Calculated properties

orthorhombic Mg₆Hg₄Cd [Ibam, no. 72]; r²SCAN; density ρ 7.46 g/cm3; formation energy with respect to competing phases 37 meV/atom; E_coh per atom 1.37 eV atom⁻¹; density of states at the Fermi energy 0.33 per eV per atom
monoclinic Nb₅Pt₃ [C2, no. 5]; r²SCAN; density ρ 12.88 g/cm3; formation energy with respect to competing phases 56 meV/atom; E_coh per atom 6.68 eV atom⁻¹; density of states at the Fermi energy 0.76 per eV per atom
LiSc2O3 [Cmmm]; r²SCAN; density ρ 3.94 g/cm3; formation energy with respect to competing phases 26 meV/atom; E_coh per atom 6.24 eV atom⁻¹; density of states at the Fermi energy 0.21 per eV per atom
monoclinic nickel diphosphide; r²SCAN; density ρ 4.55 g/cm3; formation energy with respect to competing phases 20 meV/atom; E_coh per atom 4.22 eV atom⁻¹ [observed: density = 4.62 g/cm³]
Pd8Pt11Zn5 [P4/mmm]; GGA-PBEsol; density ρ 15.88 g/cm3; density of states at the Fermi energy 0.93 per eV per atom
tetragonal CaMgSi (calcium magnesium silicide) [P4/nmm, no. 129]; rev-vdW-DF2; density ρ 2.23 g/cm3; formation energy with respect to competing phases 33 meV/atom; density of states at the Fermi energy 0.05 per eV per atom
orthorhombic Y₃ZrH₁₂ [Imm2, no. 44]; r²SCAN; density ρ 4.28 g/cm3; formation energy with respect to competing phases 14 meV/atom; E_coh per atom 3.52 eV atom⁻¹; density of states at the Fermi energy 0.10 per eV per atom
hexagonal YbCdGe [P-62m, no. 189]; r²SCAN; density ρ 8.91 g/cm3; formation energy with respect to competing phases -43 meV/atom; E_coh per atom 2.93 eV atom⁻¹; density of states at the Fermi energy 0.15 per eV per atom
Li2Th3As2O4 [I4/mmm]; r²SCAN; density ρ 8.29 g/cm3; formation energy with respect to competing phases 2 meV/atom; E_coh per atom 6.32 eV atom⁻¹
tetragonal Tc₂RuSi₂ [I4mm, no. 107]; r²SCAN; density ρ 9.10 g/cm3; E_coh per atom 6.03 eV atom⁻¹; density of states at the Fermi energy 0.591 per eV per atom
tetragonal P₄O₆S₄ [I-4c2, no. 120]; r2SCAN+rVV10; density ρ 2.18 g/cm3; formation energy with respect to competing phases 29 meV/atom; E_coh per atom 4.47 eV atom⁻¹
jacutingaite-type HgPd₂Se₃; r²SCAN; density ρ 8.50 g/cm3; formation energy with respect to competing phases -23 meV/atom; E_coh per atom 3.08 eV atom⁻¹; density of states at the Fermi energy 0.14 per eV per atom
rhombohedral CuTaO₃ [R-3c, no. 167]; r²SCAN; density ρ 8.83 g/cm3; formation energy with respect to competing phases 80 meV/atom; E_coh per atom 6.28 eV atom⁻¹
CaTl2In [P4/mmm]; r²SCAN; density ρ 8.56 g/cm3; formation energy with respect to competing phases 49 meV/atom; E_coh per atom 2.48 eV atom⁻¹; density of states at the Fermi energy 0.47 per eV per atom
orthorhombic BeICl [Cmmm, no. 65]; rev-vdW-DF2; density ρ 3.45 g/cm3
KNaBe2F6 [P-1]; r2SCAN+rVV10; density ρ 2.34 g/cm3; formation energy with respect to competing phases 29 meV/atom; E_coh per atom 4.87 eV atom⁻¹
cubic LiMgAgZn [F-43m, no. 216]; r²SCAN; density ρ 5.25 g/cm3; formation energy with respect to competing phases 27 meV/atom; E_coh per atom 2.09 eV atom⁻¹; density of states at the Fermi energy 0.29 per eV per atom
tetragonal Zr₃Cu₄Zn [P4/mmm, no. 123], non-spin-polarized; r²SCAN; density ρ 7.68 g/cm3; E_coh per atom 4.37 eV atom⁻¹; density of states at the Fermi energy 1.015 per eV per atom
tetragonal ordered In₀.₅Ga₀.₅S [I4/mcm, no. 140]; optB86b-vdW; density ρ 4.49 g/cm3; formation energy with respect to competing phases 40 meV/atom
tetragonal BaPtCl₅ [P-4m2, no. 115]; r2SCAN+D3; density ρ 3.89 g/cm3; formation energy with respect to competing phases 80 meV/atom
orthorhombic Li₃NiNCl [Pmmm, no. 47]; r²SCAN; density ρ 2.29 g/cm3; formation energy with respect to competing phases 121 meV/atom; E_coh per atom 3.41 eV atom⁻¹; density of states at the Fermi energy 0.20 per eV per atom
CsLaW2O8 [P-3m1]; r²SCAN; density ρ 4.62 g/cm3; formation energy with respect to competing phases 58 meV/atom; E_coh per atom 6.31 eV atom⁻¹
tetragonal MgGa₈ [I4/mmm, no. 139]; r²SCAN; density ρ 6.01 g/cm3; formation energy with respect to competing phases 119 meV/atom; E_coh per atom 2.65 eV atom⁻¹; density of states at the Fermi energy 0.35 per eV per atom
Sr2Pt [Fm-3m]; GGA-PBEsol; density ρ 6.42 g/cm3; density of states at the Fermi energy 0.10 per eV per atom
orthorhombic BaCaPt [Pnma, no. 62], non-spin-polarized; r²SCAN; density ρ 6.06 g/cm3; E_coh per atom 3.97 eV atom⁻¹; density of states at the Fermi energy 0.221 per eV per atom
cubic MgZrTc₄ [F-43m, no. 216]; r²SCAN; density ρ 8.48 g/cm3; formation energy with respect to competing phases 65 meV/atom; E_coh per atom 5.54 eV atom⁻¹; density of states at the Fermi energy 0.73 per eV per atom
tetragonal CsZn₄SnAs₂ [P4/mmm, no. 123]; r²SCAN; density ρ 5.72 g/cm3; formation energy with respect to competing phases 34 meV/atom; E_coh per atom 2.24 eV atom⁻¹; density of states at the Fermi energy 0.10 per eV per atom
monoclinic Rb₂NbVO₆ [C2/m, no. 12]; GGA-PBEsol; density ρ 4.00 g/cm3
Dy2Hg2Sn [P4/mbm]; GGA-PBEsol; density ρ 11.40 g/cm3; density of states at the Fermi energy 0.46 per eV per atom
monoclinic BiBO₃ (bismuth orthoborate) [Cc, no. 9]; r²SCAN; density ρ 6.92 g/cm3; formation energy with respect to competing phases 4 meV/atom; E_coh per atom 5.38 eV atom⁻¹
tetragonal NaAlTe₂ [I-42d, no. 122]; r2SCAN+rVV10; density ρ 3.84 g/cm3; formation energy with respect to competing phases 8 meV/atom; E_coh per atom 3.27 eV atom⁻¹
tetragonal RbAuCl₂ [I-42m, no. 121]; r2SCAN+rVV10; density ρ 5.08 g/cm3; E_coh per atom 3.14 eV atom⁻¹